DFT results

Calculations on a neutral Al vacancy (site 1 of 5) in Ba2MgAl7 (P-4m2) (30-atom cell, from the pure elements) with GGA-PBEsol yield an energy of formation of 2.14 eV.

With GGA-PBEsol, we obtain for a neutral Pd vacancy (site 1 of 3) in Ca2Pd3AuSi4 (P-4m2) (40-atom cell, from the pure elements) an energy of formation of 2.20 eV.

Calculations on a neutral Cr-on-Al antisite defect (Cr(Al)) (next to 12 Al) in Al7Cr (Fm-3m) (32-atom supercell, Al-rich conditions) with MS1 (remark: doubtful: it includes the strain energy of another functional's geometry) yield an energy of formation of -0.21 eV.

Calculations on a neutral P-on-In antisite defect (P(In)) (site 2 of 3) in Al3GaIn4P8 (Cm) (32-atom host supercell, chemical potentials taken from the elemental phases) with HSE (remark: doubtful: it includes the strain energy of another functional's geometry) yield an energy of formation of 2.61 eV.

With r²SCAN, we obtain for a neutral vacant Al site (Va(Al)) (site 1 of 3) in Al5TaTi4 (P2/m) (30-atom host supercell, chemical potentials taken from the elemental phases) an energy of formation of 3.09 eV.

Calculations on a neutral In vacancy (9-fold site) in Ni3AuIn2 (P-6m2) (36-atom cell, from the pure elements) with DFT-LDA (remark: doubtful: it includes the strain energy of another functional's geometry) yield an energy of formation of 3.82 eV.

Calculations on a neutral Cu vacancy in CuSO3 (C2/m) (30-atom cell, from the pure elements) with rVV10 yield an energy of formation of 1.51 eV.

With r²SCAN, we obtain for a neutral vanadium self-interstitial in VSiC2 (P3m1) (48-atom host supercell, chemical potentials taken from the elemental phases) an energy of formation of 0.97 eV.

With BLYP, we obtain for a neutral In-on-Zr antisite in ZrInSb2 (Amm2) (24-atom cell, from the pure elements) (remark: doubtful: it includes the strain energy of another functional's geometry) an energy of formation of 2.44 eV.

With HSE, we obtain for a neutral H interstitial (H(i)) in SnPdBa (P213) (24-atom host supercell, chemical potentials taken from the elemental phases) (remark: doubtful: it includes the strain energy of another functional's geometry) an energy of formation of -0.02 eV.

Calculations on a neutral vacant Se site (Va(Se)) (site 5 of 5) in SnGe5SSe5 (Pm) (24-atom host supercell, chemical potentials taken from the elemental phases) with HSE (remark: doubtful: it includes the strain energy of another functional's geometry) yield an energy of formation of 2.33 eV.

Calculations on a neutral vacant C site (Va(C)) (site 4 of 5) in Mo2TaSi2C5 (P3m1) (40-atom host supercell, chemical potentials taken from the elemental phases) with r²SCAN yield an energy of formation of 1.75 eV.

With GGA-PBEsol, we obtain for a neutral vacant Li site (Va(Li)) in RuCa2LiO6 (P21/c) (40-atom host supercell, chemical potentials taken from the elemental phases) an energy of formation of 4.36 eV.

Calculations on a neutral Y vacancy in Y2CSe (P63/mmc) (32-atom cell, from the pure elements) with r²SCAN yield an energy of formation of 7.25 eV.

With r2SCAN+D3(BJ), we obtain for a neutral Ge-on-Mo antisite defect (Ge(Mo)) (next to 2 V) in Mo5VGe2 (P-4m2) (32-atom host supercell, chemical potentials taken from the elemental phases) an energy of formation of 1.95 eV.

With GGA-PBEsol, we obtain for a neutral Al self-interstitial (Al(i)) in AlIn6Sb7 (Imm2) (28-atom host supercell, chemical potentials taken from the elemental phases) (remark: doubtful) an energy of formation of 1.79 eV.